compound; case; method; remark; closest In-In approach in the cell [Å]; closest In-O approach in the cell [Å]; closest In-Zn approach in the cell [Å]; closest O-O approach in the cell [Å]; closest O-Zn approach in the cell [Å]; closest Zn-Zn approach in the cell [Å]
IGZO (InGaZnO4); recoiling O atom, layered, Ga/Zn-ordered structure, axes b < a < c, bonded to 3 In and 1 Zn, 182-atom cell at 0 K, kicked along [0.54 -0.85 1], 38° from pointing at a bonded neighbour, on a line that passes 0.7 Å from the O atom 4.7 Å ahead, one trajectory after a recoil of 18.8 eV; r2SCAN molecular dynamics; may be off, as a trajectory didn't conserve energy well; 2.96; 1.56; 3.10; 1.86; 1.65; 2.93